Simulation summary

Si–N bond-breaking reaction of Si(NHSiH$_{3}$)$_{2}$F-NHSiH$_{3}$ (a cluster representing silicon nitride) with HF and acetic acid in water, 3 further explicit waters, etchant at 1 mol/L, its parts already together, associative path / r2SCAN-D4/SMD//B3LYP-D4 (remark: this method missed its lab check; ωB97M-V's Si-N barriers are far below those from measured etch rates) / ΔG‡(25 °C, largest rise from reactants or any earlier minimum) 37.0 kJ mol⁻¹ / decadic logarithm of the Eyring–Polanyi rate per bond in s⁻¹ at 25 °C with the pre-formed etchant complex at 1 mol dm⁻³ 6.3
hydrolytic cleavage of the silicon–nitrogen bond of the SiCN model compound Si(CH$_{3}$)$_{3}$-NHSiH$_{3}$ facilitated by aqueous H$_{3}$PO$_{4}$, 3 further explicit waters, etchant at 1 mol/L, an alternative to the lowest path found, associative path / r2SCAN-D4/SMD//B3LYP-D4 (remark: this method missed its lab check; ωB97M-V's Si-N barriers are far below those from measured etch rates) / ΔG‡(25 °C, largest rise from reactants or any earlier minimum) 54.0 kJ mol⁻¹
reaction in which H$_{2}$O$_{2}$ in water oxidizes the indium–nitrogen bond of the InN model cluster InCl$_{2}$(H$_{2}$O)-NH$_{2}$, 3 further explicit waters, etchant at 1 mol/L, multistep oxidation / r2SCAN-D4/SMD//B3LYP-D4 (remark: this method missed its lab check; the metal has fewer neighbors than in many solids, so may react far more easily than its film; the metal may hold too few waters; ωB97M-V's barriers on metals are below measured ones) / ΔG‡(25 °C, largest rise from reactants or any earlier minimum) 101.0 kJ mol⁻¹ / log10 k (Eyring, per bond, k in s⁻¹, 25 °C, 1 M etchant) -4.9
wet-chemical oxidation by aqueous HO$_{2}$⁻ of the Si-H bond in Si(OH)F$_{2}$-H, 3 further explicit waters, etchant at 1 mol/L, multistep oxidation / PBE0-D3(BJ)/SMD//B3LYP-D4 (remark: this method missed its lab check) / Gibbs free energy barrier at 25 °C (largest rise from the reactants or any preceding minimum, including off-path minima) 68.5 kJ mol⁻¹ / log10 k (Eyring, per bond, k in s⁻¹, 25 °C, 1 M etchant) 0.8
aqueous cleavage of the Si-O bond of Si(OH)-O at a corner of the cube Si8O12, whose other corners bear H (a cluster model of SiO2) by H3PO4, 3 further explicit waters, etchant at 1 mol/L, associative path / LC-ωPBE-D3(BJ)/SMD//B3LYP-D4 (remark: this method missed its lab check) / ΔG‡(25 °C, largest rise from reactants or any earlier minimum) 75.1 kJ mol⁻¹ / log10 k (Eyring, per bond, k in s⁻¹, 25 °C, 1 M etchant) -0.4
the aqueous oxidation of the Si-Ge bond of Si(OSiH3)2(GeH3)-GeH3 (a cluster model of SiGe under its native oxide) by peracetic acid, 3 further explicit waters, etchant at 1 mol/L, multistep oxidation / r2SCAN-D4/SMD//B3LYP-D4 (remark: this method missed its lab check; ωB97M-V's barriers for Ge and SiGe are far above those from measured etch rates) / ΔG‡(25 °C, largest rise from reactants or any earlier minimum) 55.8 kJ mol⁻¹ / log10 k (Eyring, per bond, k in s⁻¹, 25 °C, 1 M etchant) 3.0
cleavage of the Si–C bond in Si(OH)$_{3}$-CH$_{2}$SiH$_{3}$ (model cluster for SiC or SiCO) by aqueous F⁻, 1 further explicit water, etchant at 1 mol/L, associative path / r2SCAN-D4/SMD//B3LYP-D4 (remark: this method missed its lab check; B3LYP-D4 and ωB97M-V disagree, so the saddle may be misplaced; with so few waters the separated reactants lie too high, so the etchant seems too reactive) / ΔG‡(25 °C, largest rise from reactants or any earlier minimum) 103.1 kJ mol⁻¹ / log10 k (Eyring, per bond, k in s⁻¹, 25 °C, 1 M etchant) -5.3
aqueous acid etch step on an oxidized Nb nitride surface (cluster NbO(OH)2-NHNbO(OH)2, Nb-N bond hydrolyzed with H3O⁺), hydrolysis reaction, 3 additional explicit waters, etchant concentration 1 mol/L / r2SCAN-D4/SMD//B3LYP-D4 (remark: this method missed its lab check; rough, as its top isn't a saddle; the metal has fewer neighbors than in many solids, so may react far more easily than its film; the metal may hold too few waters; ωB97M-V's barriers on metals are below measured ones; forms with a further bridge, which can be much lower, were left out) / ΔG‡(25 °C, largest rise from reactants or any earlier minimum) 28.4 kJ mol⁻¹ / log10 k (Eyring, per bond, k in s⁻¹, 25 °C, 1 M etchant) 7.8